Calculated properties

metal-insulator-metal stack (monoclinic HfO2(010), W(110) electrodes, O excess of 5.6 atoms/nm²), Hf atom (bonded to 6 O at 2.05 to 2.18 Å and 1 H at 2.21 Å; bonded to the added H; 2.8 Å into the monoclinic HfO2(010) from the electrode's outer plane) at H on O's site (1.8 Å into the monoclinic HfO2(010) from the electrode's outer plane) in a stack; r2SCAN ΔSCF (remark: atoms' shifts narrowly missed their lab check; one small model of the interface; includes a wider rearrangement of the stack; a final state screened by an electron from the metal, up to 1 eV under the poorly screened one; the oxide's binding energies are probably too high); Hf 4f core-level shift relative to the free HfF4 molecule (solid BE from EF, molecular BE from E_vac): -9.06 eV